Calculations on Ga4PAsSb2 (space group P1) (P1 order with 54% unlike pairs) with LDA yield an energy relative to the Cm ordering with 46% unlike pairs of -22.96 meV per atom.